First-principles data

| crystal | symmetry | functional | shear modulus [GPa] | Young's modulus [GPa] |
|---|---|---|---|---|
| cubic AlBe4Cu | F-43m | DFT-r2SCAN | 118 | 272 |
| PbCuF6 | P-1 | r2SCAN+U | 19 | 47 |